r2SCAN+rVV10 gives a P atom (in C2H6O3P; bonded to 3 O, and to O of the surface) of the adsorbed product of the step O-H* + PO(OMe)3 → O-PO(OMe)2* + MeOH on α-cristobalite SiO2(101) surface with 4.9 single silanol groups per nm² (adsorbed at a surface density of 0.61 × 10¹⁴ per cm²) (remark: the product may have lower forms) a P-O bond length (min) of 1.48 Å, a longest P–O bond of 1.56 Å, a bond length between adsorbate P and surface O of 1.58 Å and a perpendicular height above the outermost heavy atom of the adsorbate-free substrate of 1.3 Å.